Computed values

formula & symmetry & theory & formation energy [eV/atom] & lab value \\
\hline
BeAl6O10 & P21/c & r2SCANh & -3.30 & BeAl6O10 (phase not stated): formation enthalpy = -1344.9 kcal/mol (298 K) \\